DFT results

Compound; Symmetry; System; Theory; Work function [eV]
Ag2Al; Cm; (010) surface, 5.8 Å film; DFT-LDA; 4.35
MgPd5Al4; P4/mmm; (110) surface, 8.6 Å film; r2SCAN meta-GGA; 4.63
MgPt2Y (110); Fm-3m; 7.0 Å film; r²SCAN+SOC; 3.73
Ir5MgW4 (110); P4/mmm; 3.9 Å film; HISS; 4.65